GeSn2N4 in P21/m by r2SCAN meta-GGA => electron effective mass 0.15 m_e
molybdomenite (PbSeO3) by PBE+rVV10L => electron effective mass 0.48 m_e
Na4Au2SbAs in Amm2 by GGA-PBE (remark: doubtful) => electron effective mass 0.13 m_e
Hf2SrPbO6 in P4/mmm, #123 by GGA-PBE (remark: doubtful) => electron effective mass 0.83 m_e
PbSnGe2Si20 in P1, #1 by r2SCAN meta-GGA => electron effective mass 0.28 m_e
Cd3Br5Cl in Cm, #8 by PBE+D3(BJ) => electron effective mass 0.29 m_e
Se2SiO6 in P21/c, #14 by GGA-PBEsol (remark: doubtful) => electron effective mass 1.14 m_e
GeCSi6O16 in P-4, #81 by GGA-PBEsol => electron effective mass 0.65 m_e
AlInS3 in Cm, #8 by PBE+D3(BJ) (remark: doubtful) => electron effective mass 0.41 m_e
Sn2GeSi3N8 in R3m, #160 by GGA-PBEsol => electron effective mass 0.24 m_e
ZrHf2S2Se4 in Cm, #8, 2D sheet, N = 2 layers by rev-vdW-DF2 (remark: doubtful) => electron effective mass 0.34 m_e
TaCu3S2Te2 in Cmm2, #35 by GGA-PBE => electron effective mass 1.00 m_e
SrFI in P4/nmm by r2SCAN+D4+SOC => electron effective mass 0.53 m_e
TiSiO4 in I41md, #109 by DFT-LDA => electron effective mass 1.84 m_e
Sn3Si2GeO12 in P2, #3 by GGA-PBEsol => electron effective mass 0.42 m_e
Sc6InGaAl4N12 in P-1 by GGA-PBEsol => electron effective mass 0.42 m_e
CaY2TeSe3 in Pm by GGA-PBEsol (remark: doubtful) => electron effective mass 0.37 m_e
LuY2Ni3Sb3 in P3m1 by GGA-PBE (remark: doubtful: the gap is so narrow that the bands may be inverted) => electron effective mass 0.75 m_e
TlScRbCsCl6 in F-43m, #216 by rSCAN => electron effective mass 1.78 m_e
Zn6Mg2S6SeTe in Cm, #8 by GGA-PBE => electron effective mass 0.16 m_e
Ge3SnSi2N8 in Pm, #6 by PBEsol+D3 => electron effective mass 0.32 m_e
MoWSe3Te in Pmn21, #31, 2D sheet, layer number N = 1 by optB88-vdW => electron effective mass 0.54 m_e
Al3GaInAs5 in Cm, #8 by GGA-PBE => electron effective mass 0.08 m_e
NbTaLu2O8 in P2, #3 by GGA-PBEsol (remark: doubtful) => electron effective mass 2.39 m_e